Relaxed structures from a DFT study of Li in place of Al at the 180° domain wall on (10-10) in wurtzite AlN

They can include metastable forms and reference structures, such as a clean host or a free molecule. Learned potentials proposed many of the starting structures, and made any amorphous part.

The defect with the wall at one place (Al215LiN216, charge -2), relaxed in r2SCAN+rVV10:
432
Lattice="14.9181 0 0 0 12.4148 0 -0.0006 1.5534 24.2525" pbc="T T T"
N 2.715 2.243 0.944
Al 4.633 2.243 0.943
N 7.687 2.243 0.941
Al 9.608 2.242 0.939
N 12.658 2.243 0.941
Al 14.579 2.242 0.944
N 2.715 5.347 0.945
Al 4.634 5.347 0.945
N 7.688 5.346 0.94
Al 9.609 5.346 0.94
N 12.658 5.346 0.941
Al 14.578 5.347 0.945
N 2.715 8.449 0.945
Al 4.634 8.449 0.945
N 7.688 8.45 0.94
Al 9.608 8.45 0.94
N 12.658 8.45 0.941
Al 14.578 8.449 0.945
N 2.715 11.554 0.944
Al 4.633 11.554 0.943
N 7.687 11.553 0.941
Al 9.608 11.554 0.939
N 12.658 11.553 0.941
Al 14.579 11.554 0.943
N 0.243 0.691 1.819
Al 2.131 0.691 1.8
N 5.217 0.691 1.816
Al 7.105 0.691 1.798
N 10.189 0.691 1.814
Al 12.077 0.691 1.798
N 0.243 3.795 1.818
Al 2.131 3.794 1.8
N 5.218 3.794 1.816
Al 7.105 3.794 1.799
N 10.189 3.794 1.814
Al 12.077 3.794 1.798
N 0.243 6.898 1.82
Al 2.131 6.898 1.801
N 5.218 6.898 1.817
Al 7.106 6.898 1.799
N 10.189 6.898 1.815
Al 12.077 6.898 1.799
N 0.243 10.002 1.817
Al 2.131 10.002 1.799
N 5.218 10.002 1.816
Al 7.105 10.002 1.798
N 10.189 10.002 1.814
Al 12.077 10.002 1.798
N 2.723 0.691 3.603
Al 4.619 0.691 3.608
N 7.696 0.691 3.602
Al 9.592 0.691 3.607
N 12.667 0.691 3.603
Al 14.564 0.691 3.609
N 2.723 3.794 3.603
Al 4.619 3.794 3.608
N 7.696 3.794 3.602
Al 9.592 3.794 3.607
N 12.667 3.794 3.603
Al 14.564 3.794 3.609
N 2.723 6.898 3.604
Al 4.619 6.898 3.609
N 7.696 6.898 3.602
Al 9.592 6.898 3.607
N 12.667 6.898 3.603
Al 14.564 6.898 3.61
N 2.723 10.002 3.603
Al 4.619 10.002 3.608
N 7.696 10.002 3.602
Al 9.592 10.002 3.607
N 12.667 10.002 3.603
Al 14.564 10.002 3.608
N 0.235 2.243 4.499
Al 2.132 2.243 4.49
N 5.209 2.243 4.498
Al 7.106 2.243 4.49
N 10.181 2.243 4.499
Al 12.078 2.243 4.491
N 0.235 5.346 4.499
Al 2.132 5.346 4.49
N 5.21 5.346 4.498
Al 7.106 5.346 4.49
N 10.181 5.346 4.499
Al 12.078 5.346 4.491
N 0.236 8.45 4.498
Al 2.132 8.45 4.489
N 5.21 8.45 4.497
Al 7.106 8.45 4.489
N 10.181 8.45 4.498
Al 12.078 8.45 4.49
N 0.235 11.554 4.499
Al 2.132 11.554 4.49
N 5.209 11.554 4.498
Al 7.106 11.554 4.489
N 10.181 11.554 4.498
Al 12.078 11.554 4.49
N 2.73 2.243 6.285
Al 4.618 2.243 6.298
N 7.703 2.243 6.285
Al 9.591 2.243 6.3
N 12.674 2.243 6.286
Al 14.563 2.243 6.3
N 2.731 5.346 6.285
Al 4.618 5.346 6.298
N 7.703 5.346 6.285
Al 9.591 5.346 6.3
N 12.674 5.346 6.286
Al 14.563 5.346 6.299
N 2.731 8.45 6.283
Al 4.619 8.45 6.297
N 7.703 8.45 6.284
Al 9.591 8.45 6.299
N 12.674 8.45 6.286
Al 14.563 8.45 6.297
N 2.731 11.554 6.284
Al 4.618 11.554 6.298
N 7.703 11.554 6.285
Al 9.591 11.554 6.299
N 12.674 11.554 6.286
Al 14.563 11.554 6.299
N 0.227 0.691 7.158
Al 2.146 0.691 7.155
N 5.201 0.691 7.158
Al 7.121 0.691 7.156
N 10.172 0.691 7.161
Al 12.093 0.691 7.159
N 0.227 3.795 7.159
Al 2.146 3.795 7.156
N 5.201 3.795 7.158
Al 7.121 3.794 7.156
N 10.172 3.795 7.161
Al 12.093 3.794 7.159
N 0.228 6.899 7.155
Al 2.147 6.899 7.153
N 5.202 6.899 7.157
Al 7.121 6.899 7.155
N 10.172 6.898 7.16
Al 12.092 6.898 7.158
N 0.228 10.001 7.155
Al 2.147 10.002 7.153
N 5.202 10.002 7.157
Al 7.121 10.002 7.155
N 10.172 10.002 7.16
Al 12.092 10.002 7.157
Al 0.326 0.691 9.043
N 2.247 0.691 9.028
Al 5.298 0.692 9.04
N 7.219 0.691 9.03
Al 10.273 0.692 9.045
N 12.191 0.692 9.033
Al 0.326 3.795 9.043
N 2.247 3.796 9.028
Al 5.298 3.794 9.041
N 7.219 3.795 9.03
Al 10.273 3.794 9.045
N 12.191 3.794 9.033
Al 0.327 6.9 9.038
N 2.248 6.9 9.026
Al 5.3 6.899 9.039
N 7.22 6.899 9.029
Al 10.272 6.898 9.044
N 12.191 6.899 9.031
Al 0.327 10.001 9.038
N 2.248 10.001 9.025
Al 5.3 10.002 9.039
N 7.22 10.002 9.029
Al 10.272 10.003 9.044
N 12.191 10.002 9.031
Al 2.823 2.243 9.901
N 4.713 2.243 9.9
Al 7.799 2.243 9.902
N 9.687 2.243 9.907
Al 12.775 2.243 9.908
N 14.661 2.243 9.902
Al 2.827 5.348 9.897
N 4.716 5.348 9.899
Al 7.8 5.347 9.9
N 9.687 5.347 9.906
Al 12.773 5.346 9.904
N 14.661 5.352 9.895
Al 2.827 8.45 9.898
N 4.716 8.45 9.902
Al 7.8 8.45 9.9
N 9.687 8.45 9.906
Al 12.773 8.45 9.902
N 14.661 8.45 9.901
N 14.661 11.549 9.895
Al 2.827 11.553 9.897
N 4.716 11.553 9.899
Al 7.799 11.554 9.9
N 9.687 11.554 9.906
Al 12.773 11.554 9.904
Al 0.333 2.243 11.716
N 2.233 2.243 11.689
Al 5.306 2.243 11.704
N 7.202 2.243 11.691
Al 10.287 2.243 11.711
N 12.18 2.243 11.697
Al 5.309 5.347 11.702
N 7.205 5.348 11.691
Al 10.286 5.344 11.71
N 12.178 5.347 11.693
Al 0.341 5.351 11.7
N 2.238 5.352 11.684
Al 0.34 8.451 11.704
N 2.236 8.451 11.688
Al 5.311 8.45 11.704
N 7.206 8.451 11.691
Al 10.286 8.45 11.708
N 12.179 8.451 11.693
N 2.238 11.549 11.684
Al 0.341 11.551 11.7
Al 5.308 11.554 11.702
N 7.205 11.553 11.691
Al 10.286 11.557 11.71
N 12.178 11.554 11.693
Al 2.813 3.796 12.596
N 4.717 3.798 12.579
Al 7.789 3.795 12.595
N 9.685 3.795 12.589
Al 12.775 3.794 12.607
N 14.668 3.813 12.566
Al 2.818 6.898 12.593
N 4.719 6.9 12.586
Al 7.792 6.898 12.594
N 9.69 6.899 12.59
Al 12.768 6.897 12.597
N 14.666 6.902 12.584
Al 2.818 10.003 12.593
N 4.72 10.001 12.586
Al 7.792 10.003 12.594
N 9.69 10.002 12.59
Al 12.768 10.004 12.597
N 14.666 9.999 12.584
Al 2.813 13.105 12.595
N 4.717 13.103 12.579
Al 7.789 13.106 12.595
N 9.685 13.107 12.589
Al 12.775 13.107 12.607
N 14.668 13.088 12.565
Al 0.327 3.773 14.399
N 2.236 3.803 14.371
Al 5.297 3.793 14.383
N 7.198 3.8 14.377
Al 10.275 3.791 14.394
N 12.157 3.801 14.382
Al 0.334 6.892 14.389
N 2.234 6.901 14.377
Al 5.301 6.897 14.387
N 7.2 6.901 14.379
Al 10.281 6.896 14.392
N 12.175 6.9 14.381
Al 0.334 10.009 14.389
N 2.234 10.001 14.377
Al 5.301 10.004 14.387
N 7.2 10 14.379
Al 10.281 10.006 14.392
N 12.175 10.001 14.381
Al 0.327 13.129 14.399
N 2.236 13.098 14.37
Al 5.297 13.108 14.383
N 7.198 13.101 14.377
Al 10.275 13.11 14.394
N 12.157 13.1 14.382
N 14.63 2.243 15.146
N 4.726 2.243 15.248
Al 2.795 2.243 15.301
Al 7.767 2.243 15.288
N 9.666 2.243 15.281
Al 12.81 2.243 15.288
Al 2.81 5.34 15.284
N 4.717 5.349 15.276
Al 7.784 5.347 15.281
N 9.677 5.349 15.278
Al 12.768 5.339 15.286
N 14.661 5.354 15.272
Al 2.816 8.451 15.279
N 4.717 8.451 15.276
Al 7.789 8.451 15.281
N 9.686 8.451 15.279
Al 12.768 8.451 15.282
N 14.665 8.451 15.27
N 14.661 11.548 15.272
Al 2.81 11.562 15.284
N 4.717 11.552 15.276
Al 7.784 11.555 15.281
N 9.677 11.552 15.278
Al 12.768 11.563 15.286
Li 0.338 2.243 17.072
N 2.391 2.244 17.07
Al 5.225 2.244 17.072
N 7.162 2.244 17.071
Al 10.284 2.244 17.072
N 12.164 2.244 17.071
Al 0.325 5.321 17.085
Al 5.296 5.348 17.076
Al 10.274 5.341 17.073
N 2.236 5.357 17.068
N 7.197 5.353 17.069
N 12.157 5.35 17.067
Al 0.336 8.451 17.068
N 2.237 8.451 17.068
Al 5.299 8.451 17.073
N 7.199 8.451 17.07
Al 10.281 8.451 17.074
N 12.174 8.451 17.071
N 2.236 11.545 17.068
N 7.197 11.549 17.069
Al 0.325 11.581 17.085
Al 5.296 11.554 17.076
Al 10.274 11.561 17.073
N 12.157 11.552 17.067
Al 2.795 3.776 17.955
N 4.726 3.821 17.984
Al 7.768 3.788 17.962
N 9.666 3.794 17.967
Al 12.812 3.789 17.961
N 14.631 3.904 18.032
Al 2.813 6.895 17.962
N 4.716 6.905 17.971
Al 7.789 6.898 17.964
N 9.683 6.9 17.969
Al 12.777 6.889 17.957
N 14.668 6.918 17.961
Al 2.813 10.007 17.962
N 4.716 9.997 17.971
Al 7.789 10.004 17.964
N 9.683 10.002 17.969
Al 12.777 10.012 17.957
N 14.668 9.984 17.961
N 14.631 12.998 18.032
Al 2.795 13.126 17.955
N 4.726 13.081 17.984
Al 7.768 13.113 17.962
N 9.666 13.108 17.967
Al 12.812 13.113 17.961
Al 0.325 3.795 19.733
Al 0.326 13.107 19.733
N 2.237 3.799 19.774
Al 5.296 3.799 19.76
N 7.199 3.797 19.767
Al 10.275 3.792 19.752
N 12.159 3.793 19.766
Al 0.327 6.891 19.751
N 2.232 6.9 19.762
Al 5.299 6.899 19.759
N 7.201 6.901 19.762
Al 10.284 6.896 19.755
N 12.18 6.897 19.759
Al 0.327 10.012 19.751
N 2.232 10.002 19.762
Al 5.299 10.003 19.759
N 7.201 10.002 19.762
Al 10.283 10.006 19.755
N 12.18 10.005 19.759
N 2.237 13.103 19.774
Al 5.296 13.103 19.76
N 7.199 13.105 19.767
Al 10.274 13.11 19.752
N 12.158 13.109 19.767
Al 2.816 2.244 20.639
Al 7.79 2.244 20.646
Al 12.773 2.244 20.636
Al 2.817 5.344 20.646
Al 7.794 5.347 20.645
Al 12.781 5.337 20.637
Al 2.818 8.451 20.644
Al 7.798 8.451 20.644
Al 12.777 8.451 20.639
Al 2.817 11.558 20.646
Al 7.794 11.555 20.645
Al 12.781 11.565 20.637
N 4.719 2.244 20.662
N 9.68 2.244 20.66
N 14.663 2.244 20.669
N 9.687 5.35 20.657
N 4.718 5.353 20.667
N 14.67 5.357 20.685
N 4.717 8.451 20.662
N 9.693 8.451 20.656
N 14.669 8.451 20.659
N 4.718 11.549 20.667
N 14.67 11.546 20.685
N 9.687 11.553 20.657
Al 0.339 2.244 22.445
Al 10.287 2.244 22.445
N 12.172 2.244 22.45
N 7.199 5.349 22.449
Al 10.288 5.346 22.446
N 12.173 5.348 22.447
Al 0.339 8.451 22.449
N 2.23 8.451 22.45
N 7.201 8.451 22.446
Al 10.289 8.451 22.448
N 12.176 8.451 22.445
N 7.199 11.554 22.449
Al 10.288 11.556 22.446
N 12.173 11.555 22.447
N 2.23 2.244 22.453
Al 5.308 2.244 22.45
N 7.197 2.244 22.451
Al 0.342 5.349 22.456
Al 5.31 5.349 22.453
N 2.232 5.35 22.456
Al 5.311 8.451 22.451
Al 0.342 11.553 22.456
N 2.232 11.552 22.456
Al 5.31 11.554 22.453
Al 2.811 3.795 23.309
N 4.733 3.796 23.325
Al 7.784 3.795 23.308
N 9.702 3.796 23.319
Al 12.762 3.795 23.305
N 14.681 3.795 23.329
Al 2.813 6.9 23.311
N 4.734 6.901 23.326
Al 7.786 6.899 23.308
N 9.705 6.9 23.319
Al 12.762 6.898 23.306
N 14.681 6.903 23.331
Al 2.813 10.002 23.311
N 4.734 10.001 23.326
Al 7.786 10.003 23.308
N 9.705 10.003 23.319
Al 12.763 10.005 23.306
N 14.681 9.999 23.331
Al 2.811 13.108 23.309
N 4.733 13.106 23.325
Al 7.784 13.107 23.308
N 9.702 13.106 23.319
Al 12.762 13.107 23.305
N 14.681 13.107 23.329

The defect with the wall at one place (Al215LiN216, charge -2), relaxed in r2SCAN+rVV10:
432
Lattice="14.9181 0 0 0 12.4148 0 -0.0006 1.5534 24.2525" pbc="T T T"
N 2.72 2.243 0.94
N 7.69 2.243 0.938
Al 9.61 2.243 0.948
N 12.662 2.244 0.934
Al 14.583 2.244 0.946
N 2.72 5.346 0.94
N 7.69 5.346 0.938
Al 9.611 5.346 0.948
N 12.662 5.345 0.934
Al 14.583 5.345 0.946
N 12.663 8.449 0.937
N 2.719 8.45 0.941
N 7.691 8.45 0.939
Al 9.612 8.45 0.949
N 2.719 11.553 0.942
N 7.691 11.553 0.939
Al 9.612 11.553 0.949
N 12.663 11.554 0.937
Al 4.638 2.242 0.953
Al 4.638 5.347 0.953
Al 4.637 8.45 0.954
Al 14.585 8.45 0.952
Al 4.637 11.553 0.954
Al 14.585 11.553 0.952
N 0.25 0.696 1.804
Al 2.137 0.691 1.813
N 5.223 0.691 1.815
Al 7.111 0.691 1.809
N 10.194 0.692 1.808
Al 12.083 0.692 1.806
N 0.249 3.794 1.809
Al 2.138 3.794 1.811
N 5.223 3.794 1.815
Al 7.11 3.794 1.809
N 10.194 3.794 1.811
Al 12.083 3.794 1.806
N 0.25 6.893 1.804
Al 2.137 6.899 1.813
N 5.223 6.898 1.815
Al 7.111 6.898 1.809
N 10.194 6.896 1.808
Al 12.083 6.897 1.806
N 0.249 10.002 1.811
Al 2.136 10.002 1.816
N 5.223 10.002 1.816
Al 7.111 10.002 1.811
N 10.197 10.002 1.809
Al 12.087 10.002 1.81
N 2.732 0.691 3.602
Al 4.624 0.688 3.618
N 7.705 0.692 3.599
Al 9.602 0.691 3.611
N 12.672 0.696 3.593
Al 14.57 0.695 3.608
N 2.731 3.795 3.602
Al 4.625 3.795 3.617
N 7.704 3.794 3.6
Al 9.599 3.795 3.613
N 12.674 3.794 3.597
Al 14.571 3.795 3.613
N 2.732 6.898 3.602
Al 4.624 6.901 3.619
N 7.706 6.897 3.599
Al 9.602 6.898 3.611
N 12.672 6.893 3.593
Al 14.57 6.895 3.608
N 2.73 10.002 3.606
Al 4.623 10.002 3.62
N 7.708 10.002 3.6
Al 9.605 10.002 3.613
N 12.677 10.002 3.597
Al 14.577 10.002 3.625
N 0.244 2.246 4.492
Al 2.143 2.241 4.505
N 5.221 2.243 4.499
Al 7.119 2.242 4.502
N 10.191 2.244 4.495
Al 12.092 2.242 4.501
N 0.244 5.343 4.492
Al 2.143 5.348 4.505
N 5.221 5.346 4.499
Al 7.119 5.347 4.503
N 10.191 5.345 4.495
Al 12.092 5.347 4.501
N 0.242 8.432 4.474
N 10.193 8.446 4.487
Al 12.097 8.449 4.505
Al 2.135 8.451 4.516
N 5.225 8.45 4.498
Al 7.121 8.451 4.503
N 0.242 11.572 4.474
Al 2.135 11.553 4.516
N 5.225 11.553 4.497
Al 7.121 11.553 4.503
N 10.193 11.557 4.487
Al 12.097 11.555 4.504
N 2.735 2.244 6.29
Al 4.63 2.24 6.3
N 7.71 2.245 6.288
Al 9.609 2.241 6.296
N 12.676 2.245 6.286
Al 14.577 2.236 6.298
N 2.736 5.345 6.29
Al 4.629 5.349 6.3
N 7.71 5.344 6.288
Al 9.609 5.348 6.296
N 12.676 5.345 6.286
Al 14.577 5.353 6.298
N 2.753 8.444 6.29
N 7.712 8.445 6.286
N 12.674 8.442 6.279
Al 4.636 8.454 6.303
Al 9.613 8.452 6.292
Al 14.583 8.473 6.308
Al 14.583 11.531 6.307
N 2.753 11.56 6.29
Al 4.636 11.55 6.303
N 7.712 11.559 6.286
Al 9.613 11.552 6.292
N 12.674 11.562 6.279
N 0.281 10.002 7.054
N 0.249 0.698 7.181
Al 2.143 0.683 7.195
N 5.233 0.693 7.186
Al 7.126 0.691 7.189
N 10.193 0.693 7.185
Al 12.1 0.683 7.193
N 0.245 3.795 7.179
Al 2.142 3.795 7.191
N 5.224 3.795 7.188
Al 7.121 3.795 7.189
N 10.193 3.795 7.185
Al 12.094 3.795 7.188
N 0.249 6.892 7.18
Al 2.143 6.907 7.195
N 5.233 6.896 7.186
Al 7.126 6.899 7.189
N 10.193 6.896 7.185
Al 12.1 6.906 7.193
Al 2.1 10.002 7.197
N 5.244 10.002 7.19
Al 7.143 10.002 7.197
N 10.184 10.002 7.156
Al 12.115 10.002 7.21
N 2.753 0.694 8.976
Al 4.636 0.685 8.982
N 7.713 0.697 8.978
Al 9.614 0.692 8.984
N 12.674 0.701 8.977
Al 14.585 0.665 8.994
N 2.736 3.795 8.98
Al 4.629 3.795 8.983
N 7.711 3.795 8.979
Al 9.611 3.795 8.982
N 12.673 3.795 8.977
Al 14.574 3.795 8.977
N 2.753 6.896 8.976
Al 4.636 6.905 8.982
N 7.713 6.893 8.978
Al 9.614 6.898 8.984
N 12.674 6.889 8.977
Al 14.585 6.925 8.994
N 2.746 10.002 8.98
Al 4.626 10.002 8.981
N 7.748 10.002 8.98
Al 9.685 10.002 8.981
N 12.518 10.002 8.979
Li 14.57 10.003 8.979
Al 2.133 2.233 9.866
N 5.227 2.244 9.878
Al 7.121 2.242 9.873
N 10.194 2.249 9.88
Al 12.097 2.239 9.871
N 0.242 2.262 9.87
N 0.242 5.328 9.87
N 5.226 5.345 9.878
Al 7.121 5.348 9.873
N 10.194 5.341 9.88
Al 2.133 5.356 9.866
Al 12.097 5.351 9.871
N 0.279 8.342 9.941
N 10.184 8.425 9.893
Al 2.098 8.457 9.87
N 5.244 8.452 9.876
Al 7.142 8.457 9.87
Al 12.115 8.47 9.864
Al 2.098 11.547 9.87
Al 7.142 11.547 9.87
Al 12.114 11.535 9.864
N 5.244 11.552 9.876
N 10.184 11.579 9.893
N 0.279 11.662 9.941
Al 14.585 8.451 11.642
Al 14.584 11.554 11.642
N 2.73 2.241 11.668
Al 4.626 2.24 11.664
N 7.709 2.244 11.671
Al 9.611 2.243 11.668
N 12.678 2.244 11.671
Al 14.583 2.235 11.66
N 2.73 5.349 11.668
Al 4.626 5.35 11.664
N 7.709 5.346 11.671
Al 9.611 5.347 11.668
N 12.678 5.346 11.671
Al 14.583 5.355 11.66
N 7.711 8.449 11.676
Al 9.614 8.447 11.669
N 12.673 8.447 11.682
N 2.752 8.453 11.675
Al 4.636 8.454 11.661
N 2.752 11.552 11.675
Al 4.635 11.551 11.661
N 7.711 11.556 11.676
Al 9.614 11.558 11.669
N 12.673 11.558 11.682
Al 2.133 3.795 12.548
Al 2.129 6.909 12.546
Al 2.137 10.002 12.545
Al 12.094 10.002 12.548
Al 2.129 13.096 12.546
N 0.241 3.795 12.568
N 5.217 3.795 12.565
Al 7.112 3.795 12.553
N 10.193 3.795 12.571
Al 12.091 3.795 12.553
N 0.24 6.889 12.594
N 5.223 6.896 12.566
Al 7.116 6.899 12.554
N 10.192 6.893 12.576
Al 12.092 6.902 12.555
N 0.247 10.002 12.578
N 5.23 10.002 12.568
Al 7.12 10.002 12.555
N 10.191 10.002 12.571
N 0.24 13.115 12.594
N 5.223 13.108 12.566
Al 7.116 13.105 12.554
N 10.192 13.112 12.576
Al 12.092 13.102 12.555
N 2.734 3.795 14.354
Al 4.621 3.795 14.357
N 7.709 3.795 14.355
Al 9.598 3.795 14.36
N 12.68 3.795 14.359
Al 14.57 3.795 14.358
N 2.737 6.898 14.356
Al 4.622 6.9 14.355
N 7.711 6.898 14.358
Al 9.6 6.897 14.362
N 12.678 6.896 14.365
Al 14.568 6.897 14.365
N 2.738 10.003 14.358
Al 4.623 10.003 14.354
N 7.713 10.003 14.36
Al 9.602 10.002 14.359
N 12.68 10.003 14.362
Al 14.57 10.003 14.353
N 2.737 13.107 14.356
Al 4.622 13.105 14.355
N 7.711 13.107 14.358
Al 9.6 13.107 14.362
N 12.678 13.109 14.365
Al 14.568 13.108 14.365
N 0.229 2.247 15.239
Al 2.147 2.242 15.215
N 5.205 2.244 15.228
Al 7.124 2.243 15.217
N 10.176 2.245 15.235
Al 12.097 2.244 15.22
N 0.229 5.343 15.239
Al 2.147 5.348 15.215
N 5.205 5.346 15.228
Al 7.124 5.347 15.217
N 10.175 5.345 15.235
Al 12.097 5.346 15.22
N 0.229 8.451 15.238
Al 2.148 8.451 15.214
N 5.207 8.45 15.228
Al 7.126 8.451 15.217
N 10.177 8.45 15.234
Al 12.099 8.451 15.218
N 0.229 11.554 15.238
Al 2.148 11.554 15.214
N 5.207 11.555 15.228
Al 7.126 11.554 15.217
N 10.177 11.555 15.234
Al 12.099 11.554 15.218
Al 0.332 2.245 17.107
N 2.252 2.244 17.102
Al 5.302 2.244 17.101
N 7.222 2.244 17.102
Al 10.276 2.244 17.106
N 12.195 2.244 17.106
Al 0.332 5.346 17.107
N 2.252 5.347 17.102
Al 5.302 5.348 17.101
N 7.222 5.347 17.102
Al 10.276 5.347 17.106
N 12.195 5.346 17.106
Al 0.331 8.452 17.105
N 2.252 8.451 17.103
Al 5.302 8.451 17.1
N 7.223 8.451 17.102
Al 10.277 8.451 17.104
N 12.195 8.451 17.105
Al 0.331 11.554 17.105
N 2.252 11.555 17.103
Al 5.302 11.555 17.101
N 7.223 11.555 17.102
Al 10.277 11.555 17.105
N 12.195 11.555 17.105
Al 2.833 3.795 17.96
N 4.721 3.795 17.976
Al 7.804 3.795 17.96
N 9.692 3.795 17.979
Al 12.779 3.795 17.963
N 14.667 3.795 17.981
Al 2.833 6.9 17.959
N 4.721 6.899 17.976
Al 7.805 6.899 17.96
N 9.692 6.899 17.977
Al 12.779 6.899 17.961
N 14.667 6.899 17.979
Al 2.833 10.003 17.959
N 4.722 10.003 17.975
Al 7.805 10.003 17.96
N 9.693 10.003 17.977
Al 12.779 10.003 17.961
N 14.667 10.003 17.98
Al 2.833 13.106 17.96
N 4.721 13.106 17.976
Al 7.805 13.107 17.96
N 9.693 13.107 17.978
Al 12.779 13.107 17.961
N 14.667 13.107 17.979
Al 0.346 3.795 19.771
N 2.243 3.795 19.764
Al 5.318 3.796 19.769
N 7.214 3.795 19.763
Al 10.291 3.795 19.77
N 12.187 3.795 19.765
Al 0.346 6.9 19.77
N 2.243 6.899 19.764
Al 5.318 6.9 19.768
N 7.214 6.899 19.763
Al 10.291 6.899 19.769
N 12.188 6.899 19.764
Al 0.346 10.003 19.77
N 2.243 10.003 19.764
Al 5.318 10.003 19.768
N 7.214 10.003 19.763
Al 10.291 10.003 19.769
N 12.188 10.003 19.764
Al 0.346 13.106 19.77
N 2.243 13.107 19.764
Al 5.318 13.107 19.769
N 7.214 13.107 19.763
Al 10.291 13.107 19.769
N 12.188 13.107 19.764
Al 2.832 2.243 20.652
N 4.729 2.244 20.66
Al 7.804 2.244 20.651
N 9.701 2.244 20.66
Al 12.778 2.243 20.652
N 14.675 2.243 20.661
Al 2.832 5.348 20.652
N 4.729 5.348 20.659
Al 7.804 5.348 20.651
N 9.7 5.348 20.659
Al 12.778 5.348 20.651
N 14.675 5.348 20.659
Al 2.832 8.451 20.652
N 4.729 8.451 20.66
Al 7.804 8.451 20.651
N 9.701 8.451 20.659
Al 12.778 8.451 20.651
N 14.675 8.451 20.66
Al 2.832 11.555 20.652
N 4.729 11.555 20.66
Al 7.804 11.555 20.651
N 9.701 11.555 20.66
Al 12.778 11.555 20.652
N 14.675 11.555 20.661
N 2.236 2.244 22.448
N 7.207 2.244 22.446
N 12.179 2.244 22.446
N 2.236 5.348 22.447
N 7.207 5.348 22.445
N 12.179 5.348 22.444
N 2.235 8.451 22.447
N 7.207 8.452 22.446
N 12.179 8.452 22.445
N 2.235 11.555 22.448
N 7.207 11.555 22.446
N 12.18 11.555 22.446
Al 0.347 2.243 22.461
Al 5.319 2.244 22.461
Al 10.292 2.244 22.459
Al 0.347 5.348 22.458
Al 5.319 5.348 22.46
Al 10.291 5.348 22.458
Al 0.347 8.452 22.46
Al 5.319 8.452 22.461
Al 10.292 8.452 22.459
Al 0.347 11.555 22.461
Al 5.319 11.555 22.461
Al 10.292 11.555 22.46
Al 2.818 3.796 23.319
N 4.738 3.796 23.322
Al 7.789 3.796 23.316
N 9.708 3.796 23.318
Al 12.763 3.796 23.314
N 14.682 3.797 23.317
Al 2.817 6.9 23.319
N 4.738 6.899 23.322
Al 7.789 6.9 23.316
N 9.709 6.899 23.318
Al 12.762 6.899 23.314
N 14.682 6.898 23.317
Al 2.817 10.004 23.32
N 4.737 10.003 23.322
Al 7.789 10.003 23.317
N 9.709 10.003 23.319
Al 12.764 10.003 23.317
N 14.683 10.003 23.32
Al 2.817 13.106 23.32
N 4.737 13.107 23.322
Al 7.789 13.107 23.317
N 9.709 13.107 23.319
Al 12.764 13.107 23.317
N 14.683 13.107 23.32
